| Compound | Symmetry | Case | Method | Interatomic distance d_C–O from the defect C, averaged over 2 adjacent O atoms [Å] |
|---|---|---|---|---|
| polar orthorhombic hafnium oxide | Pca2_1, orthorhombic | Mg-C pair (Mg(Hf)–C(O)), q = +1, 3-coordinate O site, point group C1 | HSE06 at r²SCAN's lattice | 1.394 |